Computed values

Task: estimate the r2SCAN result for HfRuGe in P-62m (r2SCAN structure).
Answer: specific Sharvin conductance, (0001) plane 0.754 ×10¹⁵ S/m², specific Sharvin conductance, (10-10) plane 0.184 ×10¹⁵ S/m², specific Sharvin conductance, (11-20) plane 0.181 ×10¹⁵ S/m² and specific Sharvin conductance, (10-11) plane 0.652 ×10¹⁵ S/m²

Task: estimate the r2SCAN + spin-orbit coupling result for orthorhombic Mg5Tl2 in Ibam (relaxed using the r2SCAN functional, c the shortest axis and b the longest).
Answer: specific Sharvin conductance, (001) plane 0.394 ×10¹⁵ S/m², specific Sharvin conductance, (100) plane 0.383 ×10¹⁵ S/m², specific Sharvin conductance, (010) plane 0.428 ×10¹⁵ S/m², specific Sharvin conductance, (110) plane 0.419 ×10¹⁵ S/m², specific Sharvin conductance, (101) plane 0.418 ×10¹⁵ S/m² and specific Sharvin conductance, (011) plane 0.406 ×10¹⁵ S/m²

Task: estimate the RPBE result for B1 yttrium monosulphide (remark: not checked against measurements).
Answer: specific Sharvin conductance, (001) plane 0.685 ×10¹⁵ S/m², specific Sharvin conductance, (110) plane 0.745 ×10¹⁵ S/m², specific Sharvin conductance, (111) plane 0.766 ×10¹⁵ S/m² and orientation-averaged ballistic conductance per unit area 0.734 ×10¹⁵ S/m²

Task: estimate the r2SCAN + spin-orbit coupling result for NbNiB2 in Pnma (r2SCAN structure, axes b < a < c).
Answer: specific Sharvin conductance, (001) plane 0.195 ×10¹⁵ S/m², specific Sharvin conductance, (100) plane 0.428 ×10¹⁵ S/m², specific Sharvin conductance, (010) plane 0.358 ×10¹⁵ S/m², specific Sharvin conductance, (110) plane 0.349 ×10¹⁵ S/m², specific Sharvin conductance, (101) plane 0.370 ×10¹⁵ S/m² and specific Sharvin conductance, (011) plane 0.341 ×10¹⁵ S/m²

Q: What does LAK give for D019 Ni3Sn (r2SCAN-relaxed structure)?
A: The specific Sharvin conductance, (0001) plane is 0.821 ×10¹⁵ S/m², the specific Sharvin conductance, (10-10) plane is 0.440 ×10¹⁵ S/m², the specific Sharvin conductance, (11-20) plane is 0.459 ×10¹⁵ S/m² and the specific Sharvin conductance, (10-11) plane is 0.668 ×10¹⁵ S/m².

Q: What does r2SCAN + spin-orbit coupling give for L21 Ru2NbAl (remark: not checked against measurements; it has a gap in HSE06, so may be no metal)?
A: The specific Sharvin conductance, (001) plane is 0.0315 ×10¹⁵ S/m², the specific Sharvin conductance, (110) plane is 0.0335 ×10¹⁵ S/m², the specific Sharvin conductance, (111) plane is 0.0349 ×10¹⁵ S/m² and the orientation-averaged ballistic conductance per unit area is 0.0335 ×10¹⁵ S/m².

Task: estimate the r2SCAN result for orthorhombic BaZn5 in Cmcm (r²SCAN geometry, cell setting with c < b < a).
Answer: specific Sharvin conductance, (001) plane 0.444 ×10¹⁵ S/m², specific Sharvin conductance, (100) plane 0.326 ×10¹⁵ S/m², specific Sharvin conductance, (010) plane 0.376 ×10¹⁵ S/m², specific Sharvin conductance, (110) plane 0.356 ×10¹⁵ S/m², specific Sharvin conductance, (101) plane 0.429 ×10¹⁵ S/m² and specific Sharvin conductance, (011) plane 0.428 ×10¹⁵ S/m²

Q: What does HSE06 give for orthorhombic LaRhGe2 in Cmcm (relaxed using the r2SCAN functional, c the shortest axis and b the longest)?
A: The specific Sharvin conductance, (111) plane is 0.587 ×10¹⁵ S/m².